Task: estimate the RPBE on r2SCAN geometries result for Mg_i in amorphous Ti42Si8N50 (largest-void insertion with ionic relaxation, mean of the per-site values) (remark: the same calculation in r2SCAN missed its lab check; a learned potential made the glass; single hops understate the barrier to diffusion).
Answer: barrier of the easiest single hop 1.34 eV and solution energy at the easiest hop's saddle (against bulk Mg) 1.07 eV

Task: estimate the DLPNO-CCSD(T)/CBS//B3LYP-D4 plus ωB97M-V/SMD solvation result for the breaking of the Si–O bond by an aqueous F⁻ ion in a Si(NH2)(OH)2-OSiH3 cluster representing silicon oxynitride (3 additional explicit water molecules, 1 M etchant, associative mechanism) (remark: this method missed its lab check).
Answer: Gibbs energy barrier at 25 °C (largest rise from the reactants or any minimum reached first) 64.1 kJ/mol and log10 of the Eyring rate per bond in s⁻¹ (25 °C, 1 mol/L of etchant) 1.6

Task: estimate the optB88-vdW//r2SCAN+rVV10 result for the reaction OH* + H2 → H* + H2O on Cu2O(100) model of the Cu native oxide, with 5.6 bridging OH sites per nm² (simulation cell cross-section 1.43 nm²) (remark: not checked against measurements).
Answer: reaction energy (from the separated reactants to the separated products) 0.18 eV

Q: What does RPBE on r2SCAN+rVV10 geometries give for a single Sb adatom on suspended single-layer 1H-MoS2 in which one vertical S pair is replaced by O (remark: not checked against measurements; the saddle is unconfirmed; assumes that the spin changes freely)?
A: The barrier to pass through the sheet from where it lands is 6.46 eV.

Task: estimate the DFT (r2SCAN) result for an O atom (bonded to 3 In; 3.19 Å from the defect) at interstitial H (charge -1; as a hydroxyl; nearest metals Zn at 2.4 Å, Ga at 2.5 Å, In at 2.6 Å, In at 2.7 Å and In at 2.8 Å) in amorphous In-Ga-Zn oxide (In:Ga:Zn = 5:1:3) (remark: such values missed their lab check; a learned potential made the glass; metals trap two of the electrons, and in HSE06 such forms are almost never as stable as charge +1).
Answer: quadrupole coupling C_Q of ¹⁷O 5.39 MHz and field-gradient asymmetry η 0.58

Q: What does HSE06 on r2SCAN geometries give for a Zn atom (bonded to 4 O; to 5 O without the defect; 3.65 Å from the defect) at an O vacancy (charge +2; the missing O was bonded to 1 Ga and 2 Zn; nearest metals Ga at 2.0 Å, Zn at 2.1 Å, Zn at 2.7 Å, Ga at 3.1 Å and Ga at 3.1 Å) in amorphous InGaZnO4 quenched at 3 K/ps (remark: such values missed their lab check; a learned potential made the glass; the structure isn't a minimum in HSE06; includes a lasting rearrangement of the glass)?
A: The quadrupole coupling C_Q of ⁶⁷Zn is -11.2 MHz.

Q: What does r2SCAN+rVV10 give for the reaction [C4H9O3P]H* + MoO2Cl2 → [C4H9O3P]MoOCl2(OH)* at a full inhibitor layer of butylphosphonic acid (bound by BuPO3H2 → PC4H10O3* + ½ H2; 5.4 per nm²), less one molecule per cell, on bare tungsten(110) (simulation cell cross-section 1.48 nm²) (remark: its electronic state is in doubt; the reference layer relaxed to a lower form)?
A: The Bader charge of the reacting H atom at the transition state is 0.63 e and the Bader charge of the reacting Mo atom at the transition state is 2.09 e.

Q: What does hybrid DFT (HSE06) give for Ru_i in diamond cubic elemental silicon (Fd-3m) (charge -1, spin 1/2, about D2d symmetry, nucleus: Si with 4 Si at 2.31 to 2.38 Å and 1 Ru at 2.44 Å, 2.44 Å from the atom with the most spin, mean of 4 alike) (remark: the isotropic part lacks core polarization)?
A: The principal ²⁹Si hyperfine value (smallest in size) is -0.01 MHz, the principal ²⁹Si hyperfine value (middle in size) is 0.55 MHz and the principal ²⁹Si hyperfine value (largest in size) is -24.9 MHz.

Task: estimate the DFT (LDA) result for wurtzite-type Al0.75Sc0.25N containing Zr at 6.25% of cation sites and charge-balancing cation vacancies at 2.08% of cation sites ((0001)-oriented film at 0% biaxial strain, single Al32Sc12Zr3N48 special quasirandom structure) (remark: not checked against measurements).
Answer: longitudinal sound speed along c at open circuit 8.53 km/s

Q: What does r2SCAN + dilute-defect thermodynamics with r2SCAN vibrations give for Pt_Si in tetragonal diplatinum silicide (Pt2Si) (I4/mmm) (remark: not checked against measurements)?
A: The log10 of the equilibrium concentration per lattice site at 400 °C (stoichiometric crystal) is -20.2, the log10 of the equilibrium concentration per lattice site at 400 °C (0.2 at.% excess Pt) is -10.0 and the log10 of the equilibrium concentration per lattice site at 400 °C (0.2 at.% excess Si) is -38.2.

Q: What does rev-vdW-DF2 give for the surface species AlH2(Me-amd) on aluminum/rhodium-terminated RhAl(110) (Me-amd: N,N'-dimethylacetamidinate)?
A: The shortest bond from adsorbate Al to surface Rh is 2.47 Å, the shortest bond from adsorbate Al to surface Al is 2.98 Å, the shortest bond from adsorbate H to surface Rh is 1.65 Å, the Al-N bond length within the adsorbate is 1.92 Å, the longest C-N bond length within the adsorbate is 1.45 Å and the Al-C bond length within the adsorbate is 2.34 Å.

Task: estimate the RPBE//rev-vdW-DF2 result for the reaction Si(CH3)3(N(C(CH3)(NCH(CH3)2))(CH(CH3)2))* → iPr-amd* + Si(CH3)3* on Co(0001) (iPr-amd: N,N'-diisopropylacetamidinate) (remark: not checked against measurements).
Answer: reaction energy (each species adsorbed separately) -0.17 eV

Task: estimate the transition-state theory on rev-vdW-DF2//r2SCAN+rVV10 result for the reaction MoO2Cl2 → MoO2Cl* + Cl* (dissociative adsorption) on adsorbate-free monoclinic WO3(001) (periodic surface cell, 1.08 nm²) (remark: r2SCAN+rVV10 missed its lab check on barriers).
Answer: log10 of the rate constant of crossing the barrier in s⁻¹ (from the adsorbed state, 300 °C) 7.3 and log10 of the rate constant of crossing the barrier in s⁻¹ (from the adsorbed state, 400 °C) 7.9

Q: What does DFT (LDA) give for Ruddlesden-Popper Sr4Ti3O10 with 1 La for Sr and 1 Al for Ti in 2 formula units (lowest arrangement found, stress-free, space group C2, the ideal Ruddlesden-Popper cell's axes a ≤ b) (remark: the same calculation in PBEsol on the r2SCAN+rVV10 structure missed its lab check)?
A: The optical permittivity along a is 5.52, the optical permittivity along b is 5.43 and the optical permittivity along c is 5.26.

Q: What does rev-vdW-DF2 give for an ordered monolayer of the phosphonic acid C6H7O3P (R-PO(OH)2 → RPO3H* + ½ H2, R = phenyl) on bare Cu(100) (4.51 molecules per nm², 2 per cell) (remark: not checked against measurements)?
A: The reaction energy per molecule (from the uncoated surface and the gas, negative if favourable) is -1.97 eV, the reaction energy per area (from the uncoated surface and the gas, negative if favourable) is -8.9 eV/nm² and the work function of the uncoated surface is 4.81 eV.

Q: What does ωB97M-V/SMD//B3LYP-D4 give for the aqueous oxidation of the Si-H bond of Si(NH2)3-H (a cluster model of hydrogen-rich nitride or polysilazane) by H2O2 (3 additional explicit water molecules, 1 M etchant, stepwise oxidation) (remark: this method missed its lab check; the change with temperature is unreliable; probably overstates the barrier, as another protonated group would leave first)?
A: The Gibbs energy barrier at 80 °C (largest rise from the reactants or any minimum reached first) is 67.3 kJ/mol and the log10 of the Eyring rate per bond in s⁻¹ (80 °C, 1 mol/L of etchant) is 2.9.